Compound & Space group & Case & Method & Remark & Result \\
\hline
non-crystalline In–Ga–Zn oxide with [In]:[Ga]:[Zn] = 1:1:2 & - & O atom (bonded to 1 Ga and 2 Zn; 3.84 Å from the defect) at an O vacancy (charge 0; the missing O was bonded to 2 In and 2 Zn; nearest metals Zn at 1.7 Å, In at 1.7 Å, In at 2.3 Å, Zn at 3.0 Å and Ga at 3.5 Å) & HSE06 on r2SCAN geometries & such values missed their lab check; a learned potential made the glass; the structure isn't a minimum in HSE06 & C_Q(¹⁷O) 4.52 MHz \\
ordered Hf$_{0.5}$Zr$_{0.5}$O$_2$ & Pc & Mn$_{Hf}$ center, μ$_{tot}$(q = -1) = 4 μB, μ$_{tot}$(q = -2) = 5 μB & DD-r2SCAN & such values missed their lab check & Franck–Condon shift d$_{FC}$ in charge state -1, from the geometry of charge state -2 1.41 eV; Huang–Rhys factor in charge state -1, starting from the geometry of charge state -2 32; energy of the effective phonon mode at charge -1, 1D configuration coordinate for the -1/-2 transition 39 meV; Franck–Condon shift d$_{FC}$ in charge state -2, from the geometry of charge state -1 1.57 eV; Huang–Rhys factor in charge state -2, starting from the geometry of charge state -1 40; energy of the effective phonon mode at charge -2, 1D configuration coordinate for the -1/-2 transition 35 meV \\
gas-phase reaction ZnHMe → ZnMe + H & - & - & ωB97M-V//PBE0-D3(BJ) & - & DH_298 (bond dissociation enthalpy) 335.1 kJ mol⁻¹; reaction Gibbs free energy at 298 K and 1 bar 301 kJ mol⁻¹; reaction Gibbs free energy at 500 K and 1 bar 277 kJ mol⁻¹; reaction Gibbs free energy at 700 K and 1 bar 252 kJ mol⁻¹ \\
a free-standing (10-10) film of 6 cation layers cut from wurtzite (P63mc) AlN & - & 2×1 cell, with 2 H2O taken up on each face per 31 Å² cell & r2SCAN+rVV10 & this method missed its lab check & γ$_{surf}$ (mean of both faces, relative to the crystal and free H2O at 0 K) -0.90 J/m^2; energy of adsorption on the initially bare film, per H$_2$O (negative when energetically favoured) -3.408 eV \\
gaseous CH2ClI & - & name: chloroiodomethane & r2SCAN-D4//ωB97X-D3(BJ) & this method's mean absolute error is over its lab check's limit & VIE 9.55 eV \\
melt-quenched amorphous InGaZnO$_4$ (quench rate 270 K/ps) & - & O atom (bonded to 1 In and 2 Zn; 2.70 Å from the defect) at an O vacancy (charge 0; the missing O was bonded to 1 In, 1 Ga and 1 Zn; nearest metals Zn at 1.3 Å, Ga at 2.0 Å, In at 2.4 Å, Ga at 3.2 Å and Ga at 3.5 Å) & LAK on r2SCAN geometries & such values missed their lab check; a learned potential made the glass & C_Q(¹⁷O) 3.90 MHz \\
bare RuAl(110) & - & surface Al atom (bonded to 6 Ru and 4 Al, and to Cl of the adsorbate; level with the adsorbate-free surface's top heavy atom) beside reacted AlMe2Cl (split into C2H6Al (on Ru) and Cl (on Al and Ru)), coverage 1.00 per nm² & RPBE ΔSCF on r2SCAN+rVV10 geometries & its lab check passed, but had no case like this; other products may be lower & Al 2p3/2 core-level shift with respect to the substrate line 0.76 eV \\
amorphous SiO$_2$ with 4.1 OH per 100 Å² of surface & - & reaction WCl5 → WCl4* + Cl*, supercell area of 1.45 nm² & r2SCAN+rVV10 & one patch of a glass that a learned potential made; the slab has a lower form & Cl–Si separation at the saddle point for the bond that forms 2.46 Å; Si–O separation at the saddle point for the bond that breaks 2.15 Å; TS imaginary frequency (lower bound) 145 1/cm \\
bare Si(100) in the p(2×2) buckled-dimer reconstruction & - & C atom (bonded to 2 H, and to 2 Si of the surface) of intact adsorbed CH2, adsorbate coverage of 0.85 per nm² & HSE06 ΔSCF on r2SCAN+rVV10 geometries & not checked against measurements & ΔE$_B$(C 1s) relative to C bound to 4 H in CH$_4$(g) -2.24 eV \\
gas-phase electron-impact dissociative ionization NiO + e⁻ → Ni⁺ + O + 2e⁻ & - & - & ωB97M-V//ωB97X-D3(BJ) & not checked against measurements; unsure, as CCSD(T) disagrees; the double hybrid and the other functionals disagree & 0 K thermochemical limit for the reaction 11.15 eV \\
gas-phase ion-pair formation e⁻ + Mo(MeCp)(CO)(NO) → Mo(MeCp)(NO)⁻ + CO⁺ + e⁻ & - & - & B2GP-PLYP-D3(BJ)//ωB97X-D3(BJ) & not checked against measurements; the double hybrid and the other functionals disagree; spin-contaminated & 0 K thermochemical limit for the reaction 15.84 eV \\
WO$_2$Br_ads on tungsten (110) & - & - & r2SCAN+rVV10//rev-vdW-DF2 & the same calculation in rev-vdW-DF2 missed its lab check on binding energies & ΔG of adsorption at 200 °C and a pressure of 10 Pa, harmonic adsorbate model -4.32 eV; ΔG of adsorption at 300 °C and a pressure of 10 Pa, harmonic adsorbate model -4.02 eV; ΔG of adsorption at 400 °C and a pressure of 10 Pa, harmonic adsorbate model -3.72 eV \\
anatase TiO$_2$ & I4$_1$/amd & B$_{i}$ center & r2SCAN with HSE06 band edges & a lower state may be missing & maximum stable charge state 3 e; lower limit of the stable charge states 0.00 e \\
the gas-phase dissociative ionization e⁻ + HfF4(NH3) → HfF4 + NH3⁺ + 2 e⁻ & - & - & PBE0-D3(BJ)//ωB97X-D3(BJ) & not checked against measurements & 0 K thermochemical limit for the reaction 11.00 eV \\
elementary step *Mo(OH)Cl$_4$ → *MoOCl$_4$ + *H on tetragonal-phase MoSi$_2$(110) with mixed Mo/Si termination & - & - & rev-vdW-DF2 & this method puts whole depositions too far uphill & reaction energy at infinite separation of the adsorbed species 0.07 eV \\
gas-phase reaction IrCp(CO)(CNMe) → IrCp(CO) + CNMe & - & CNMe: methyl isocyanide & PBE0-D3(BJ) & not checked against measurements; a ground state's spin is unsure & DH_298 (bond dissociation enthalpy) 296.1 kJ mol⁻¹; reaction entropy at 298 K and 1 bar 161 J/(mol K) \\
monoclinic ZrO$_2$ & - & N$_{O}$–H$_{i}$ complex, charge 0, on the O site with 3 Zr at 2.05 to 2.16 Å, atom: O with 4 Zr at 2.13 to 2.28 Å and 1 N at 2.60 Å, 2.6 Å from the defect & PBEsol ΔSCF on r2SCAN geometries & such values missed their lab check & O 1s binding energy shift with respect to the corresponding site in the pristine bulk -0.13 eV; O 1s core-level binding energy shift relative to the average over O sites in the perfect crystal 0.09 eV \\
polar orthorhombic (Pca21) HfO2 with Dy on 12.5% of the cation sites and compensating vacancies on 3.12% of the O sites & - & stress-free, one quasi-random Hf28Dy4O62 cell & PBEsol & not checked against measurements & mean high-frequency relative permittivity 4.99 \\
MeCHO adsorbed on bare α-MoO3(010) & - & coverage 0.77 per nm², intact & r2SCAN+rVV10 & at best metastable, as a reacted form is lower in r2SCAN+rVV10 & adsorption energy E$_{ads}$ (negative = exothermic) -0.50 eV \\
non-crystalline In–Ga–Zn oxide with [In]:[Ga]:[Zn] = 2:2:1 & - & O atom (bonded to 2 In, 1 Ga and 1 Zn at 1.86 to 2.26 Å), no defects, quench #5 & r2SCAN & such values missed their lab check; a learned potential made the glass & C_Q(¹⁷O) -4.66 MHz; EFG asymmetry parameter η 0.32 \\
BPSG with an atomic ratio B:P:Si = 3:2:14 (modeled as Si$_{28}$B$_6$P$_4$O$_{75}$) & - & reaction B-O + HCl → B-Cl + H-O of one molecule with one B-O bond, at one 1.37 Å bond picked for a low transition state, with the attacked B bonded to 3 O, and the leaving O to 1 B and 1 Si at an angle of 127° to the bond, at the transition state & r2SCAN+rVV10 & the glass is a bond-switching model; the attacked bond doesn't fully break & wavenumber of the imaginary mode with the remaining glass immobilised 625 1/cm; separation between the B under attack and the departing O 1.52 Å; separation between the B under attack and the incoming molecule's Cl 2.31 Å; d(Cl_molecule–H_transferred) 1.64 Å; O(leaving)–H(transferred) distance 1.13 Å \\
amorphous HfO$_2$ with 6.7 OH per 100 Å² of surface & - & reaction O-[C6H11]* + HfCp(NMe2)3 → O-Hf(C5H5)(NMe2)2* + [C6H11]NMe2 (HfCp(NMe2)3 = (cyclopentadienyl)tris(dimethylamido)hafnium) at a full inhibitor layer of 3-hexyne (bound by hexyne + H* → C6H11*; 2.5 per nm²), less one molecule per cell,, supercell area of 1.19 nm² & HSE06-D3(BJ)//r2SCAN+rVV10 & not checked against measurements; one patch of a glass that a learned potential made & reaction energy with the products still adsorbed, referenced to the separated reactants -1.93 eV; ΔE$_{rxn}$ (separated reactants → separated products) -1.24 eV \\
substitutional Re at the Zr site in a freestanding β-ZrNCl monolayer & - & - & rev-vdW-DF2 & depends on the cell's size; such values missed their lab check & charge-state transition level (-1/-2) referenced to the VBM 3.07 eV; charge-state transition level (-1/-2) under the CBM -1.16 eV; ε(-1/-2) − E$_{vac}$ -3.81 eV \\
gaseous SiF3(StBu) & - & name: (tert-butanethiolato)trifluorosilane & binary-encounter-Bethe (BEB) theory on Hartree-Fock orbitals with an ωB97M-V threshold & not checked against measurements & ⟨σ$_{ion}$ v⟩ for Maxwellian electrons at kT_e = 2 eV 2.5e-16 m³/s; ⟨σ$_{ion}$ v⟩ for Maxwellian electrons at kT_e = 3 eV 2.2e-15 m³/s; ⟨σ$_{ion}$ v⟩ for Maxwellian electrons at kT_e = 5 eV 1.7e-14 m³/s; ⟨σ$_{ion}$ v⟩ for Maxwellian electrons at kT_e = 10 eV 1e-13 m³/s \\